Computed values

r²SCAN predicts that MnW₄Si₂ (Ima2, No. 46) has a net magnetic moment μ of 0.03 μB per atom.
r²SCAN gives Ga₄O₅ (R-3m, No. 166) a mean atomic volume of 11.7 Å^3/atom.
r²SCAN predicts that GeRuO₄ (C2/m, No. 12) has a net magnetic moment μ of 0.00 μB per atom.
HSE06 predicts that TiIn₈CaNa₁₀S₂₀ (P2, No. 3) has a calculated bandgap of 2.29 eV.
r2SCAN+U+rVV10 gives SnCrSeO₄ (P1, No. 1) a theoretical density of 5.46 g/cm^3 and a formation energy ΔE_cp relative to the most competing phases of 51 meV/atom.
r2SCAN+rVV10 gives Pd₅Te₄ (P2₁, No. 4) a formation energy per atom of -0.37 eV/atom.
r2SCAN+rVV10 predicts that AuSb₄P₅ (P-3m1, No. 164) has a net magnetic moment μ of 0.00 μB per atom.
r2SCAN+rVV10 predicts that SnTi₂O₆ (P2₁/c, No. 14) has a net magnetic moment μ of 0.00 μB per atom.
r2SCAN+rVV10 predicts that InCr2BS6 (P21/m) has a theoretical density of 3.69 g/cm^3, a formation energy ΔE_cp relative to the most competing phases of 73 meV/atom and an E_coh of 4.26 eV/atom.
r2SCAN+rVV10 predicts that NbFe2C2 (P-1) has a theoretical density of 7.20 g/cm^3, a formation energy ΔE_cp relative to the most competing phases of 416 meV/atom, an E_coh of 6.26 eV/atom and a N(E_F) of 0.55 per eV per atom.
r2SCAN+rVV10 gives ZrAs₂Se₅ (P-1, No. 2) a formation energy per atom of -0.66 eV/atom.
r2SCAN+rVV10 predicts that MoMgF₈ (P-1, No. 2) has a formation energy per atom of -3.03 eV/atom.